Simulation summary

compound; symmetry; theory; ε_inf; lowest zone-center optical phonon frequency [cm^-1]; highest phonon frequency at Γ with the non-analytical term correction [cm^-1]
GeSi2O6; C2; DFT (r2SCAN); 2.54; 127; 1197